First-principles data

| compound | symmetry | case | functional | remark | surface energy γ [J/m²] |
|---|---|---|---|---|---|
| CuBS2 (120) surface | No. 26 | - | r2SCAN | - | 0.3 |
| Y6Fe2Ga (011) surface | No. 71 | - | r2SCAN | - | 1.2 |
| MnFeSn (110) surface | No. 62 | - | r2SCAN | - | 1.0 |
| Y2FeRu | I4/mmm | (100) surface | r2SCAN | - | 1.1 |
| SiF4 (411) surface | No. 217 | - | r2SCAN+rVV10 | - | 0.1 |
| Hg2PoTe (001) surface | No. 55 | - | r2SCAN+rVV10 | - | 0.2 |
| Li2Mn2(SO4)3 (100) surface | No. 60 | - | r2SCAN+U | - | 0.3 |
| In2TeS4 (100) surface | No. 87 | - | r2SCAN+rVV10 | - | 0.4 |
| pyrite-type MnS2 (201) surface | - | - | r2SCAN+rVV10 | - | 0.8 |
| Mg19P2N10Te (10-14) surface | No. 194 | - | r2SCAN | - | 1.4 |
| As2TeSe2 (11-20) surface | No. 160 | - | r2SCAN+D4 | - | 0.4 |
| Sc2RhSb (331) surface | No. 225 | - | r2SCAN | perhaps lowered by a distortion | 0.6 |